First-principles data

- P at the Σ11 (332)[1-10] symmetric tilt grain boundary in bcc Mo, one solute atom per 0.93 nm²: DFT-r2SCAN (remark: only its sign was checked against measurements) effect of solute on work of separation, per solute atom, Rice-Wang (positive = cohesion-enhancing, negative = embrittling), ground-state solute site on either fracture surface -1.28 eV, change in work of separation per unit area (solute at its most stable site on either fracture surface) -0.22 J m⁻²
- H segregant at the Σ11 (113)[1-10] STGB in fcc Ir, solute concentration at the boundary of 1 atom/0.86 nm²: DFT-r2SCAN (remark: only its sign was checked against measurements) change in ideal work of separation per segregant atom, Rice-Wang thermodynamic model, segregant remaining at its as-fractured site (negative if embrittling) -1.33 eV, Δ(2γ_int), solute left at its as-cleaved site -0.25 J m⁻²
- O at the (11-21)[1-100] symmetric tilt grain boundary in hcp Ru, one solute atom per 0.84 nm²: DFT-r2SCAN (remark: only its sign was checked against measurements; the host has moments that may be an artifact) effect of solute on work of separation, per solute atom, Rice-Wang (positive = cohesion-enhancing, negative = embrittling), ground-state solute site on either fracture surface -3.68 eV, change in work of separation per unit area (solute at its most stable site on either fracture surface) -0.70 J m⁻²
- F at the Mo/TaN coincidence phase boundary, (110) plane of Mo against the N-terminated (0001) plane of WC-type TaN, one solute atom per 1.05 nm², with TaN strained 1.4% and -0.7% to fit a 15:14 surface-cell match at 0.4° rotation: DFT-r2SCAN (remark: this method missed its lab check; an idealized interface, with no sites tried inside the TaN; the fracture surfaces are metastable; the host has moments that may be an artifact) Rice-Wang change in cleavage work per impurity atom (negative when embrittling), impurity left on the Mo side of the cleaved interface -3.70 eV, Δ(2γ_int), solute on the Mo fracture surface -0.56 J m⁻²
- substitutional Ag at the Al site of the Σ5 (310)[001] symmetric tilt grain boundary in CsCl-type NiAl, solute concentration at the boundary of 1 atom/0.78 nm²: DFT-r2SCAN (remark: not checked against measurements; the host has moments that may be an artifact) change in ideal work of separation per segregant atom, Rice-Wang thermodynamic model, segregant remaining at its as-fractured site (negative if embrittling) 0.15 eV, Δ(2γ_int), solute left at its as-cleaved site 0.03 J m⁻², E<sub>seg</sub>^FS (substitutional in bulk NiAl → as-cleaved surface site, negative = bound) -0.56 eV
- Ta segregated at the Σ5 (310)[001] symmetric tilt grain boundary in fcc Cu, solute concentration at the boundary of 1 atom/0.81 nm²: DFT-r2SCAN (remark: only its sign was checked against measurements) change in ideal work of separation per segregant atom, Rice-Wang thermodynamic model, segregant remaining at its as-fractured site (negative if embrittling) 1.85 eV, Δ(2γ_int), solute left at its as-cleaved site 0.37 J m⁻²
- interstitial O at the (211) twin boundary in θ-CuAl2, solute concentration at the boundary of 1 atom/0.74 nm²: DFT-PBEsol (remark: not checked against measurements) effect of solute on work of separation, per solute atom, Rice-Wang (positive = cohesion-enhancing, negative = embrittling), ground-state solute site on either fracture surface -0.24 eV
- Zr at the Cu/TaN coincidence phase boundary, (111) plane of Cu against the Ta-terminated (0001) plane of WC-type TaN, one solute atom per 0.66 nm², with TaN strained -0.6% and -0.6% to fit a 4:3 surface-cell match at 30° rotation: DFT-r2SCAN (remark: this method missed its lab check; an idealized interface, with no sites tried inside the TaN; the host has moments that may be an artifact; the conductor would break within itself first) Rice-Wang change in cleavage work per impurity atom (negative when embrittling), impurity left on the Cu side of the cleaved interface -0.10 eV, Δ(2γ_int), solute on the Cu fracture surface -0.02 J m⁻²
- interstitial F at the Σ3 (112)[1-10] symmetric tilt grain boundary in L12 Al3Sc, solute concentration at the boundary of 1 atom/1.64 nm²: DFT-PBEsol (remark: not checked against measurements; the cut leaves faces that lie above the crystal's plain ones) effect of solute on work of separation, per solute atom, Rice-Wang (positive = cohesion-enhancing, negative = embrittling), ground-state solute site on either fracture surface -2.06 eV
- interstitial C at the coincidence interface of Pnma NiSi(010) with two sheets of graphene, 1 solute per 1.13 nm², 4:21 surface-cell coincidence, twist 12.6°, graphene strain 2.4% and 1%: rev-vdW-DF2 (remark: the same calculation in r2SCAN missed its lab check; an idealized interface, with no sites tried inside the graphene) Rice-Wang strengthening energy η per solute atom (η < 0 for embrittlement, solute on the graphene side after separation) 5.46 eV
- W at the Mo(001)/TiN(001) coincidence interface, one solute atom per 0.79 nm², with TiN strained -0.7% and -0.7% to fit a 8:9 surface-cell match at 45° rotation: RPBE (remark: the same calculation in r2SCAN missed its lab check; an idealized interface, with no sites tried inside the TiN) Rice-Wang change in work of separation per solute atom, solute on the TiN fracture surface (negative if embrittling) 4.78 eV
- interstitial O at the metastable form of the coincidence interface of C54 TiSi2(001) with N-terminated TiN(111), area per solute 1.38 nm², commensurate at 7:19 surface cells, twist angle of 4.2°, in-plane strains of -3.1% and -3.6% in TiN, lattice axes labelled a < b < c: RPBE (remark: the same calculation in r2SCAN missed its lab check; an idealized interface, with no sites tried inside the TiN; the clean interface may be only metastable; the fracture surfaces are metastable; the host has moments that may be an artifact; the conductor would break within itself first) Rice-Wang change in work of separation per solute atom, solute on the TiN fracture surface (negative if embrittling) 2.61 eV
- B at the Σ7 symmetric tilt GB with (321) boundary plane and [-111] rotation axis in fcc Rh, solute concentration at the boundary of 1 atom/0.81 nm²: DFT-PBEsol (remark: only its sign in r2SCAN was checked against measurements) change in ideal work of separation per segregant atom, Rice-Wang thermodynamic model, segregant remaining at its as-fractured site (negative if embrittling) 0.45 eV
- Ti substituting for Si at the (211) twin boundary in C11b WSi<sub>2</sub>, solute concentration at the boundary of 1 atom/0.85 nm²: DFT-PBEsol (remark: not checked against measurements) effect of solute on work of separation, per solute atom, Rice-Wang (positive = cohesion-enhancing, negative = embrittling), ground-state solute site on either fracture surface 0.91 eV
- interstitial H at the (101) twin boundary in NiSi with the MnP structure, solute concentration at the boundary of 1 atom/1.01 nm²: RPBE (remark: not checked against measurements; the fracture surfaces are metastable) effect of solute on work of separation, per solute atom, Rice-Wang (positive = cohesion-enhancing, negative = embrittling), ground-state solute site on either fracture surface -0.70 eV
- Co at the Ir/TiN coincidence phase boundary with (111) planes facing each other and Ti-terminated TiN, one solute atom per 1.02 nm², with TiN strained 0.8% and 0.8% to fit a 16:13 surface-cell match at 13.9° rotation: DFT-PBEsol (remark: the same calculation in r2SCAN missed its lab check; an idealized interface, with no sites tried inside the TiN; the conductor would break within itself first) Rice-Wang change in cleavage work per impurity atom (negative when embrittling), impurity left on the Ir side of the cleaved interface -0.04 eV
- B on the Si site at the (101) twin boundary in C54 TiSi<sub>2</sub>, solute coverage of one atom per 0.80 nm², a < b < c setting: DFT-r2SCAN (remark: not checked against measurements; the host has moments that may be an artifact) effect of solute on work of separation, per solute atom, Rice-Wang (positive = cohesion-enhancing, negative = embrittling), ground-state solute site on either fracture surface -0.71 eV, change in work of separation per unit area (solute at its most stable site on either fracture surface) -0.14 J m⁻², energy to transfer the solute from a substitutional site in bulk TiSi<sub>2</sub> to its most stable site on either fracture surface -1.47 eV
- N solute at the coincidence interface between Ru(0001) and Ti(0001), Γ = 1/1.01 atoms/nm², 16:13 interface supercell, twisted by 13.9°, Ti lattice strained 2.2% and 2.2%: RPBE (remark: the same calculation in r2SCAN missed its lab check; an idealized interface, with no sites tried inside the Ti; the conductor would break within itself first) Rice-Wang change in cleavage work per impurity atom (negative when embrittling), impurity left on the Ti side of the cleaved interface -1.23 eV